DFT results

Task: estimate the rev-vdW-DF2 result for the band of the O-H stretch of weakly hydrogen-bonded OH bonded to Si (the higher in wavenumber of 2 such; 2 modes per cell) at the reacting site before the step O-H* + InMe3 → O-InMe2* + CH4 on low-cristobalite SiO<sub>2</sub>(101) (single-silanol coverage: 4.9 nm⁻²) (computational cell 1.6 nm² in area) (remark: not checked against measurements).
Answer: per-cell infrared absorption intensity for light polarized normal to the surface 6.0 km/mol